a substrate-free Hf₀.₅Zr₀.₅O₂ film with a thickness of 6 cation layers, cut parallel to the (010) plane of the polar Pca21 crystal (polar axis c, Hf and Zr in alternate planes, 2×1 cell, bare, doped with 1 Ti for Hf per 53 Å² cell, dopants in the second cation layer) was studied in one-shot HSE06 on r2SCAN+rVV10 orbitals and geometries (remark: the same calculation in r2SCAN+rVV10 missed its lab check), where its E_seg (vs. middle of the film, negative = favorable) equals -0.454 eV per Ti.
Within rev-vdW-DF2//r2SCAN+rVV10, initially bare α-MoO3(010), after replacing 7.0 O per nm² by S (1.29 nm² cell) (remark: the slab may be too thin) is found to have a ΔV_vac relative to the unmodified surface, referenced to the bulk-like potential in the slab interior of -0.99 eV.
Within HSE06, a defect pair of aluminum on the germanium site and silicon on the germanium site in α-quartz GeO₂ (space group P3₁21) (charge 0, spin 1/2, about C1 symmetry, nucleus: O with 1 Si at 1.60 Å and 1 Al at 1.70 Å, 2.72 Å from the atom with the most spin) (remark: HSE06, which gave the structure, may spread the hole too far) is found to have a p-projected spin magnetization within the atom's PAW sphere of 0.034 electrons.
Interstitial nickel in Al7 B1 N8 (space group Cm) (chemically ordered alloy) was studied in r2SCAN with HSE06 band edges (remark: a lower state may be missing; less sure for a partly filled d or f shell; a charge may not be stable; the carriers may be the host's own; the host's gap may be too narrow), where its transition level ε(−/2−) measured from the VBM equals 4.87 eV and its transition level ε(−/2−) measured down from the CBM equals 0.22 eV.
Within HSE06, oxygen interstitial defect in a-Ga-Zn-O, Ga/Zn = 1/2 (where the defect of charge 0 is a peroxide species, first O coordinated to Ga at 1.89 Å and Zn at 1.98 Å, second to Zn at 1.96 and 1.98 Å) (remark: a learned potential made the glass; not checked against measurements, and a related check on crystals missed; the RPA puts such levels lower in energy; one site in one model; includes a lasting rearrangement of the glass) is found to have a transition level ε(0/2−) measured down from the CBM of 1.52 eV.
The band of the rock of CH3 bonded to Si (mixed with the antisymmetric Si-C stretch of CH3 bonded to Si; the 3rd highest in wavenumber of 3 such; 2 modes per cell) at the reacting site before the step O-SiMe3* + AlMe3 → O-AlMe2* + SiMe4 (earlier: SiMe3(NMe2) binds at O-H and loses NMe2 as HNMe2) on Q³ α-cristobalite SiO₂(101) surface (4.9 SiOH nm⁻²) (lateral cell size 1.6 nm²) was studied in PBEsol (remark: not checked against measurements; less sure, as it couples to atoms that were held; rough, from few k-points), where its IR intensity per cell summed over both in-plane directions equals 33 km/mol.
Within r²SCAN, an O vacancy near the interface of ZrO₂/SiO₂ on the (001) surface of Si (2.3 Å into the a-SiO₂ layer from interface 3, its second interface with ZrO₂, bonded to 2 Si) (remark: one site in one model; shallow levels aren't counted) is found to have a stable charge state throughout the Si band gap of 0.00 e.
Within PBEsol on r2SCAN geometries, vacancy-mediated iridium diffusion in Co1 Si2 (space group Fm3̄m) (begun from Ir on an Si site and an Si vacancy, lowest pair configuration with Ir relocated to an Co site) (remark: the same calculation in r2SCAN missed its lab check; an upper bound; a lower path may be missing) is found to have an E_a for diffusion at constant c_v of 1.66 eV.